{"formula": "Be8Ta3Ti", "sg": "Fmmm", "xc": "PET-OMat-S (machine-learned potential)", "lowest optical-branch frequency at the BZ center (negative for an imaginary mode) [cm-1]": 32.22}
{"formula": "CoIrAl", "sg": "F-43m, cubic", "case": "↑↑ spin arrangement", "xc": "rVV10", "density of states within about 0.4 eV of the Fermi energy [states/eV per atom]": 0.822, "spin polarization near EF [%]": -59.71, "max. atomic spin moment ms [μ_B]": 1.792}
{"formula": "Mn2Fe3Co2Pt", "sg": "C2/m, monoclinic", "xc": "PET-OMat-S (machine-learned potential)", "lowest optical-branch frequency at the BZ center (negative for an imaginary mode) [cm-1]": 105.5}
{"formula": "Pd5ZnSb", "sg": "P4/mmm", "xc": "revTPSS", "remark": "doubtful: it includes the strain energy of another functional's geometry", "E_f [eV/atom]": -0.39}